Calculated properties

CaSiTeO₆ [#149], (11-22)-oriented surface by r²SCAN -> surface energy per unit area 1.2 J/m2